We ran r2SCAN+rVV10 on ScHg4H3 [P3m1] and found that its width of the photon-energy range with indefinite permittivity is 0.00 eV, its C*ab is 5, its CIELAB L* is 80, its a* (redness/greenness) is 4, its CIE 1976 colour parameter b* is -3 and its integrated solar absorptance A_sol of an optically flat surface is 44 %.
We ran r2SCAN+rVV10 on Ca1 N1 Pt1 [P42/mmc, No. 131] and found that its width of the photon-energy range with indefinite permittivity is 1.40 eV, its C*ab is 15, its CIELAB L* is 69, its a* (redness/greenness) is 9, its CIE 1976 colour parameter b* is 11 and its lowest plasma energy Ep over electric-field directions is 0.97 eV.
We ran r2SCAN+rVV10 on Te6 Th2 Tl1 [Immm, No. 71] and found that its width of the photon-energy range with indefinite permittivity is 1.10 eV, its C*ab is 5, its CIELAB L* is 64, its a* (redness/greenness) is 2, its CIE 1976 colour parameter b* is -5 and its lowest plasma energy Ep over electric-field directions is 0.23 eV.
We ran r²SCAN on C1 Sc2 Sn1 [P63/mmc, No. 194] and found that its width of the photon-energy range with indefinite permittivity is 0.46 eV, its C*ab is 10, its CIELAB L* is 78, its a* (redness/greenness) is -1, its CIE 1976 colour parameter b* is 10 and its lowest plasma energy Ep over electric-field directions is 1.62 eV.
When Pt2Ga3 [P-3m1] is calculated with r²SCAN, the width of the photon-energy range with indefinite permittivity is 0.00 eV, the C*ab is 4, the CIELAB L* is 76, the a* (redness/greenness) is -4, the CIE 1976 colour parameter b* is -1 and the lowest plasma energy Ep over electric-field directions is 4.09 eV.
When Ga2 N2 Ta1 [P63/mmc, No. 194] is calculated with r2SCAN+rVV10, the width of the photon-energy range with indefinite permittivity is 0.00 eV, the C*ab is 15, the CIELAB L* is 83, the a* (redness/greenness) is -2, the CIE 1976 colour parameter b* is 15 and the lowest plasma energy Ep over electric-field directions is 2.51 eV.
We ran r²SCAN on Al2 Ga1 [I4/mmm, No. 139] and found that its width of the photon-energy range with indefinite permittivity is 0.00 eV, its C*ab is 1, its CIELAB L* is 97, its a* (redness/greenness) is 0.00, its CIE 1976 colour parameter b* is -1 and its lowest plasma energy Ep over electric-field directions is 11.22 eV.
We ran r²SCAN on Ca1 Mg2 Pd2 [I4/mmm, No. 139] and found that its width of the photon-energy range with indefinite permittivity is 0.00 eV, its C*ab is 10, its CIELAB L* is 86, its a* (redness/greenness) is 2, its CIE 1976 colour parameter b* is 10 and its lowest plasma energy Ep over electric-field directions is 5.29 eV.